First-principles data

(001) surface of α-PbO2-type (Pbcn) GeO2, at a water chemical potential of -1.0 eV relative to the isolated molecule at 0 K, lowest termination found by r2SCAN+rVV10 (remark: this method missed its lab check) → γ_surf 1.05 J/m²